First-principles data

hexagonal GdDyH₂I₄ (space group #187) by HSE06 (remark: 4f levels left out) -> calculated bandgap 3.7 eV
In2RhS4 (space group Imma) by HSE06 -> calculated bandgap 0.0 eV
rhombohedral Li₄DyTm₃S₈ (space group #166) by HSE06 (remark: 4f levels left out) -> calculated bandgap 2.9 eV
triclinic LiMnO(AsO₄) (space group #2) by HSE06 -> calculated bandgap 2.8 eV
LaYC4 (space group C2/m) by r2SCAN -> calculated bandgap 0.0 eV
monoclinic In₄SnS₇ (space group #7) by HSE06 -> calculated bandgap 2.6 eV
tetragonal Ni₃Pt₅ (space group #123) by HSE06 -> calculated bandgap 0.0 eV
orthorhombic Ag₃I₂F (space group #63) by r2SCAN+rVV10 -> calculated bandgap 1.9 eV
orthorhombic BaSrMnS₃ (space group #62) by HSE06 -> calculated bandgap 2.8 eV
orthorhombic Ba₂GeTe₅ (space group #62) by HSE06 -> calculated bandgap 0.2 eV
triclinic C₁₀H₂₁Cl₂N₃OPt (space group #2) by HSE06 -> calculated bandgap 5.0 eV
monoclinic aluminum selenide (space group #9) by HSE06 -> calculated bandgap 3.0 eV; vs observed: band gap 3.1 eV (α, monoclinic)
γ-yttrium disilicate by GW (G₀W₀@r2SCAN) -> calculated bandgap 7.8 eV
rhombohedral LiCa₂NpO₆ (space group #146) by HSE06 -> calculated bandgap 3.1 eV
Ag2PuCl6 (space group P21/c) by HSE06 -> calculated bandgap 1.4 eV
orthorhombic ZnPt₂RhO₆ (space group #65) by r2SCAN -> calculated bandgap 0.0 eV
tetragonal Ti₃Fe₂Ru (space group #123) by r2SCAN -> calculated bandgap 0.0 eV
orthorhombic CsLa₂CuTeS₃ (space group #63) by HSE06 -> calculated bandgap 2.2 eV
rhombohedral Ca₂AsI (space group #166) by HSE06 -> calculated bandgap 2.2 eV
Rb3Cu2PuCl9 (space group C2/m) by HSE06 -> calculated bandgap 0.0 eV
CeLuSe2 (space group R-3m) by HSE06 -> calculated bandgap 0.0 eV
GaPaSnO6 (space group P-31c) by HSE06 -> calculated bandgap 4.7 eV
V6W5Mo (space group Immm) by r2SCAN -> calculated bandgap 0.0 eV
agricolaite (K₄UO₂(CO₃)₃) by HSE06 -> calculated bandgap 4.3 eV
La2ScSbO7 (space group Imma) by HSE06 -> calculated bandgap 4.5 eV
PbAl2O5 (space group Cmcm) by HSE06 -> calculated bandgap 2.9 eV
tetragonal MoRh₃Al₂ (space group #123) by r2SCAN -> calculated bandgap 0.0 eV
tetragonal Hg₂SnSe₄ (space group #121) by HSE06 -> calculated bandgap 1.1 eV
hexagonal CuAuAl₂O₄ (space group #187) by HSE06 -> calculated bandgap 2.2 eV
Cs8H5F3 (space group R-3m) by HSE06 -> calculated bandgap 3.6 eV
monoclinic C₁₀H₁₂BrNO₃S (space group #4) by r2SCAN+rVV10 -> calculated bandgap 3.6 eV
TiW3(PO4)6 (space group P1) by HSE06 -> calculated bandgap 1.3 eV